First-principles data

Within DFT (r2SCAN), crystalline silicon (Fd-3m) doped to 1.5×10²¹ cm⁻³ with substitutional aluminum (3.12 atomic percent) (periodic array of neutral dopants, at the undoped r2SCAN lattice, no spin-orbit coupling) (remark: not checked against measurements) is found to have a distance of EF below the VB edge of 0.353 eV and an energy difference between the conduction band edge and the Fermi level (Ec − EF) of 1.034 eV.
Within RPBE//rev-vdW-DF2, Al(C₂H₅)₂F* dissociation into Al(C₂H₅)F* and C₂H₅* on the Al/Co-terminated CoAl(110) surface is found to have an activation energy (Ea) relative to the adsorbed reactant state of 0.05 eV and a TS energy vs. gas-phase reactant of -0.49 eV.
Within r²SCAN ΔSCF on r²SCAN+rVV10 geometries, a C atom (in C4HF6; bonded to 3 F and C) of reacted hexafluorobutadiene (turned into C4HF6 (with H from the slab, on Ru)) on H/Ru(0001) (1 ML, fcc hollow) (coverage 0.99 per nm²) (remark: its lab check passed, but had no case like this; other products may be lower) is found to have a C 1s binding energy (referenced to the Fermi level, calibrated to one measured line) of 291.23 eV.
Within PBEsol (partly with r²SCAN force constants) + T-matrix and Boltzmann transport, Au on Si's site in 4H-SiC (space group P63mc) (4H polytype, hexagonal (h) Si site, charge -1, 2 unpaired electrons, no free-carrier scattering, 1e20 defects/cm³, averaged over directions) (remark: the same calculation in r2SCAN missed its lab check on dopants that give free carriers; the defect's scattering is probably a little low; leaves out scattering by the defect's spin or reorientation; from a small supercell, whose images affect the defect strongly; rough, as its distortion may be an artifact of one k-point; the force constants are rough; sensitive to a small gap between the defect's levels) is found to have a κ_lat at room temperature with boundary scattering (L = 20 nm) of 22.5 W/m·K, a κ_lat at room temperature with boundary scattering (L = 100 nm) of 43.0 W/m·K and a κ_lat at room temperature with boundary scattering (L = 1000 nm) of 60.6 W/m·K.
Within r²SCAN+rVV10, TiO₂(101) (anatase, initially bare) after HBr adsorption to a surface coverage of 7.8 per square nanometer (1.16 nm² cell) (remark: a rebuilt layer, which a real surface needn't reach) is found to have a mean net atomic charge (Bader) of added Br with 1 Ti neighbours of -0.51 e and an average Br–Ti distance for added Br with 1 bonded Ti neighbours of 2.460 Å.
W migration by the vacancy mechanism in ZrN (space group Fm-3m) (on Zr's site, paired with a vacancy of Zr) was studied in optB86b-vdW on r²SCAN geometries (remark: not checked against measurements; activation energies built on it missed their lab check), where its migration barrier in all three dimensions equals 4.01 eV and its highest saddle-point energy for solute jumps, relative to the most stable solute–vacancy pair equals 4.01 eV.
Within ωB97X-D3(BJ), gaseous InF(NH2)⁺ (singlet, cation of: amidofluoroindium) is found to have a Hirshfeld atomic charge of In of 1.20 e, a Hirshfeld atomic charge of F of -0.23 e and an amido ligand charge (Hirshfeld) of 0.04 e.
the aqueous cleavage of the In-O bond of [In(OH)3-OSi(OH)3]⁻ (a cluster model of a silicate of In) by HF2⁻ (3 further explicit waters, etchant at 1 mol/L, a path on which the metal first binds the new group) was studied in ωB97M-V/SMD//B3LYP-D4 (remark: this method missed its lab check; continuum solvation is poor at so high a charge; includes the metal's uptake of water; the metal may hold too few waters; forms with a further bridge, which can be much lower, were left out), where its G(reactant complex) − G(separated reactants) at 25 °C equals -2.2 kJ mol⁻¹, its activation free energy from the separated reactants to the first transition state (In–F bond formation) at 25 °C equals 8.1 kJ mol⁻¹, its ΔG of the first intermediate (bond unbroken, new non-aqua ligand on the metal) vs. separated reactants at 25 °C equals -18.7 kJ mol⁻¹, its free energy of the second transition state (formation of the In–F bond) relative to the isolated reactants at 25 °C equals -16.2 kJ mol⁻¹, its second-intermediate free energy referenced to the free reactants (bond not yet broken, entering group other than water bonded to the metal, 25 °C) equals -28.6 kJ mol⁻¹ and its ΔG‡ of TS3 (step with 2 H transfers) with respect to the separated reactants at 25 °C equals -4.3 kJ mol⁻¹.